## ordered HgSe0.25Te0.75 (R3m)
PET-OMAD-S (machine-learned potential) results
G_Hill: 11.31 GPa
modulus of elasticity (Hill average): 31.17 GPa
C11: 62.50 GPa
C12: 34.74 GPa
C13: 30.30 GPa
C33: 68.00 GPa